Simulation summary

DFT (LDA) predicts that PdNiO2 (palladium nickel oxide) (R-3m, no. 166) has a volume per atom of 10.1 Å3/atom.
hybrid DFT (HSE06) predicts that Mg2SnSiN4 (I-42m) (at 15 GPa) has a computed energy band gap of 3.23 eV.
DFT (PBEsol) gives MgHg2O3 (magnesium mercury oxide) (P-3m1, no. 164) a density of states within about 0.2 eV of the Fermi energy of 0.228 states/eV per atom.
revTPSS predicts that WMoTiC3 (P-6) has a density of states within about 0.2 eV of the Fermi energy of 0.727 states/eV per atom.
SG4 gives B5N3PAs (Imm2, no. 44) a softest optical mode frequency at q = 0 (negative if unstable) of 163.7 cm^-1.
DFT (PBEsol) gives ScPt2Ni (P4/mmm) an incompressibility of 206 GPa.
hybrid DFT (HSE06) predicts that CdHfN2 (cadmium hafnium nitride) (R-3m, no. 166) has a computed energy band gap of 2.79 eV.
DFT (PBEsol) predicts that Ca4Po3Te (Pm-3m, no. 221) has a softest optical mode frequency at q = 0 (negative if unstable) of 38.84 cm^-1 and a Δn (n_e − n_o) of 0.000.
DFT (r2SCAN) predicts that TbTlSe2 (R-3m) has a computed energy band gap of 0.58 eV.
DFT (r2SCAN) predicts that gamma-P3N5 (-2% [100] uniaxial strain) has a strain energy of 11.07 meV per atom and a uniaxial stress (tension positive) of -19.00 GPa.
HSE12s gives CdHg4Zn3Se8 (cadmium mercury zinc selenide) (P3m1, no. 156) (in the CdHg4Zn3S8 lattice) a computed smallest direct gap of 0.720 eV.
GAM predicts that PdSi2 (palladium silicide) (Fm-3m, no. 225) (in the NiSi2 lattice) has a softest optical mode frequency at q = 0 (negative if unstable) of 399.4 cm^-1.
hybrid DFT (HSE06) predicts that intermetallic MgPd2Ga (P4/mmm, no. 123) (remark: doubtful: it relaxed to a cell whose proportions differ from the given one's by over 8%; without LO-TO splitting) has a highest optical phonon frequency at Γ of 278 cm^-1.
SevenNet-0 (machine-learned potential) gives intermetallic Ti4NiAg (Cmmm, no. 65) a shear modulus (VRH average) of 15.35 GPa, a VRH Young's modulus of 44.21 GPa, a VRH Poisson's ratio of 0.440, a polycrystalline longitudinal sound velocity of 4.832 km/s, a polycrystalline transverse sound velocity of 1.584 km/s and an elastic Debye temperature θ_D of 212.2 K.
SCAN predicts that VW (Cmmm) has a computed energy band gap of 0.00 eV.
DFT (r2SCAN) gives intermetallic Nb4Cr (R-3m, no. 166) a density of states within about 0.2 eV of the Fermi energy of 1.059 states/eV per atom.